First-principles data

According to HSE, orthorhombic lead zirconium oxide(011) surface (top layer O, then O and O, from the bulk band edges) has an IP of 6.58 eV.

According to HSE, tribarium phosphate(0001) surface [R-3m, No. 166] (top layer Ba, then 3 O, from the bulk band edges) has an IP of 5.25 eV.

According to HSE, the (210) surface of Ba2MnUO6 [Fm-3m] (ending in O (out of MnUO4) over Ba2O (out of Ba2O2) and MnUO4, from the bulk band edges) has an IP of 4.20 eV.

According to HSE, the (102) surface of MgCl2·H2O [Pnma] (ending in half a plane of Cl over Cl, from the bulk band edges) has an IP of 8.93 eV.

At the r²SCAN level, the (101) surface of BaMn2As2 [I4/mmm] (ending in As over Mn, from the bulk band edges) shows an IP of 4.54 eV.

According to HSE, the (011) surface of SrSeO3 [Pnma] (ending in O over Sr, from the bulk band edges) has an IP of 6.84 eV.

According to r²SCAN+rVV10, Sr2SnSbAs(001) surface [P21/m, No. 11] (top layer SrSb, then Sn, from the bulk band edges) has an IP of 3.56 eV.

According to HSE, YbHCl(103) surface [P4/nmm, No. 129] (top layer YbCl, then H, from the bulk band edges) has an IP of 4.03 eV.

According to HSE, Ba3Lu4O9(01-12) surface [R32, No. 155] (top layer BaO, then O, from the bulk band edges) has an IP of 4.88 eV.

At the HSE level, Ba2CaSeO6(111) surface [Fm-3m, No. 225] (top layer a half-occupied layer of Ca, then Ba, from the bulk band edges) shows an IP of 3.80 eV.

According to HSE, SrRh2F11(110) surface [I4/mcm, No. 140] (top layer F (out of Rh2F4), then RhF4, from the bulk band edges) has an IP of 8.14 eV.

According to r²SCAN, the (20-1) surface of Cu10Hg3Zn2Sn5S20 [C2] (ending in CuS (out of CuS2) over Sn, CuS2 and Hg, from the bulk band edges) has an IP of 5.37 eV.

At the HSE level, HgBeS2(102) surface [I-42d, No. 122] (top layer S, then Hg2Be2S2, from the bulk band edges) shows an IP of 6.62 eV.

According to r²SCAN, zircon-type scandium orthoarsenate(100) surface (top layer O, then ScAsO2, from the bulk band edges) has an IP of 8.39 eV.

According to r²SCAN+rVV10, the (110) surface of Ca2Bi [I4/mmm] (ending in half a plane of Ca over CaBi, from the bulk band edges) has an IP of 2.37 eV.

According to HSE, BaP2(10-1) surface [P21/c, No. 14] (top layer a half-occupied layer of Ba, then Ba and P, from the bulk band edges) has an IP of 3.57 eV.

According to r²SCAN+U, BaCaCrF7(111) surface [P2/c, No. 13] (top layer 4 F, then 3 F, from the bulk band edges) has an IP of 7.01 eV.

According to HSE, a (101)-oriented surface of anglesite (lead sulphate) (top layer Pb, then 2 O, from the bulk band edges) has an IP of 7.28 eV.

At the r²SCAN+U level, chromous orthosilicate(010) surface [Fddd, No. 70] (top layer CrO2, then Si, from the bulk band edges) shows an IP of 6.03 eV.

According to HSE, SrYCuSe2S(011) surface [Cmcm, No. 63] (top layer Cu, then Se, from the bulk band edges) has an IP of 5.97 eV.

According to HSE, the (110) surface of Zn2Sn2As3P [C2] (ending in half a plane of As over Zn, As and Sn, from the bulk band edges) has an IP of 4.71 eV.

According to r²SCAN, ZnIr2S4(111) surface [Fd-3m, No. 227] (top layer a half-occupied layer of Ir, then Zn, from the bulk band edges) has an IP of 4.87 eV.

At the HSE level, Na2ZnS2(110) surface [Ibam, No. 72] (top layer Na, then S, from the bulk band edges) shows an IP of 4.38 eV.

At the r²SCAN level, HP2-silicon(IV) sulfide(100) surface [P21/c, No. 14] (top layer 2 S, then Si, from the bulk band edges) shows an IP of 7.25 eV.